Computed values

compound & space group & system & theory & remark & result \\
\hline
CuGa$_{3}$Y$_{2}$Zn$_{4}$ & P-4m2 & biaxial ε$_{∥}$ = +2%, (100) plane & DFT-HSE06 & - & density of states N(E) averaged over approximately E$_{F}$ ± 0.2 eV 0.311 states/eV per atom; strain-induced change in total energy 7.077 meV atom⁻¹; mean biaxial stress (tension positive) 2.745 GPa \\
Al$_{3}$FeNi$_{2}$ & P4/mmm & - & TASK & - & theoretical band gap 0.00 eV \\
InNbO4 & P2/c & +1.5% uniaxial strain along [010] & DFT-r2SCAN & - & maximum first-shell bond length around niobium 2.163 Å; average transverse strain -0.467 % \\
Be$_{2}$Cd$_{3}$Se$_{4}$Te & R3m & - & DFT-HSE06 & - & theoretical smallest direct gap 0.934 eV; hole effective mass (harmonic mean over directions) 0.376 m₀ \\
Mg$_{2}$S$_{4}$Si & P-3m1 & - & DFT-PBEsol & - & CBM effective mass 0.32 m₀ \\
Ag$_{2}$BaMg$_{2}$Sr & Cmcm & - & DFT-r2SCAN & - & formation enthalpy -0.20 eV atom⁻¹ \\
NbAu & Pnma & - & DFT-PBEsol & without LO-TO splitting & maximum zone-center phonon frequency (no LO-TO splitting) 213 1/cm \\
Si2CGe & Cm & +1.5% biaxial strain in the (001) plane & LAK & - & density of states N(E) averaged over approximately E$_{F}$ ± 0.4 eV 0.047 states/eV per atom \\
IrLa$_{2}$O$_{5}$ & I4/m & - & MACE-MPA-0 (machine-learned potential) & - & G$_{VRH}$ 46.59 GPa; Hill Young's modulus E$_{H}$ 123.9 GPa; elastic modulus C$_{11}$ 201.3 GPa; elastic modulus C$_{12}$ 102.8 GPa; elastic modulus C$_{13}$ 79.66 GPa; elastic modulus C$_{33}$ 174.6 GPa \\
Ag$_{2}$Br$_{2}$HgI$_{2}$ & P1 & - & DFT-PBEsol & doubtful & ε$_{s}$ 9.2 \\
C30H18 & C2/c & at 6 GPa & AK13 & - & hole effective mass (harmonic mean over directions) 1.329 m₀ \\
Al$_{6}$SSe$_{5}$ & P3m1 & (0001) plane strained biaxially by +3%, remaining dimensions unchanged & r2SCAN+D3(BJ) & - & CBM effective mass 0.49 m₀ \\
cyanogen & Pbca & 1 GPa & HSE06+D3 & - & average volume per atom 15.6 A^3/atom \\
CaNiF6 & R-3 & - & DFT-PBEsol & doubtful: two programs disagree under PBEsol & spectral reflectance at 589 nm 10.31 %; n at 589 nm 1.930 \\
C$_{4}$NbW$_{2}$Zr & Imma & Imma configuration, 62% heteroatomic pairs & r2SCAN+rVV10+SOC & - & density of states N(E) averaged over approximately E$_{F}$ ± 0.4 eV 0.378 states/eV per atom \\
ZnGeO3 & P21/m & - & rev-vdW-DF2 & - & average volume per atom 12.3 A^3/atom \\